First-principles data

With HSE06+D3(BJ), we obtain for a free-standing 2D crystal of GeBiTe3 in P-31m (1-layer slab) (remark: doubtful: it includes the strain energy of another functional's geometry) a formation energy from the elements of -0.01 eV atom⁻¹.

With LDA, we obtain for the Mg5Cu(10-10) surface in P-62m (thickness t = 13.8 Å) a calculated Eg of 0.00 eV.

With r2SCAN, we obtain for the MgSO4(110) surface in I4_1/amd (thickness t = 9.3 Å) an electron affinity χ of 2.29 eV.

With PBEsol, we obtain for Cd replacing Ga (site 3 of 5) in Rh3Ga5 in P-1 (site fraction 1/20) a ΔE_sub of 1.06 eV.

With r2SCAN, we obtain for V2MoSi in Ama2 an average volume per atom of 13.3 Å3/atom.

Calculations on Mn2Pd6Ag in C2/m with r²SCAN+rVV10 (remark: not the ground state) yield a DOS near EF (about ±0.2 eV) of 0.464 states/eV per atom, a spin polarisation near the Fermi level of -20.59 % and a largest single-site spin moment (m_max) of 4.326 Bohr magnetons.

With vdW-DF-cx, we obtain for Zr replacing Sc in ScIn in P4/mmm (site fraction 1/16) a DOS near EF (about ±0.4 eV) of 0.879 states/eV per atom.

Experiment gives Cu2CdSnS4 (I-42m) a = 5.586, c = 10.834 Å (stannite, 300 K). With PBEsol, we obtain for stannite Cu2CdSnS4 a unit cell dimension a of 5.534 Å and a c lattice constant of 10.81 Å.